HSEsol predicts that Ti3GeO8 (space group P3m1) (remark: doubtful: it includes the strain energy of another functional's geometry) has an alloy formation enthalpy from the P63/mmc parent compounds TiO2 and GeO2 of -25.71 meV atom⁻¹.